At the r2SCAN level, Si substituting for Al at the coincidence interface of Al-terminated θ-CuAl2(001) with Ta-terminated WC-type TaN(0001) (one solute atom per 1.08 nm², matched at 3:15 surface cells, rotated by 15°, TaN strained by 0.1% and -3.7%) (remark: not checked against measurements; an idealized interface, with no sites tried inside the TaN; may depend strongly on the coverage; the host has moments that may be an artifact; the conductor would break within itself first; the fracture surfaces are metastable) shows a free-surface segregation energy from a substitutional site in bulk CuAl2 (negative if bound) (solute on the CuAl2 fracture surface) of -0.61 eV.